Formula & Space group & Theory & Frequency of the lowest Γ-point optical mode (negative values denote imaginary frequencies) [1/cm] \\
\hline
Nb8Ag & I4/mmm & DFT (PBEsol) & 105.5 \\
IrCu$_{2}$Al$_{3}$ & P$\bar{3}$m1, trigonal & MACE-MPA-0 (machine-learned potential) & 85.15 \\
MgSc4Ag2Zn & R-3m & DFT (PBEsol) & 63.06 \\
TaHgCu & P4/nmm & PET-OMat-S (machine-learned potential) & 13.64 \\
Co$_{2}$Ag$_{2}$Ni & I4mm, tetragonal & PET-OMat-S (machine-learned potential) & 77.73 \\
Fe$_{4}$ZnGa$_{3}$ & R$\bar{3}$m, rhombohedral & PET-OMat-S (machine-learned potential) & 97.56 \\
AuPbAs & P2$_{1}$3, cubic & DFT (PBEsol) & 35.46 \\
C24H10F24N10Co2 & P-1 & rVV10 & 29.41 \\